First-principles data

1. S substituting for Al at the Σ3 (112)[1-10] symmetric tilt grain boundary in CsCl-type NiAl, one solute atom per 0.80 nm²: RPBE (remark: not checked against measurements) minimum segregation energy over all sites, relative to a substitutional site in bulk NiAl (negative if bound) -0.69 eV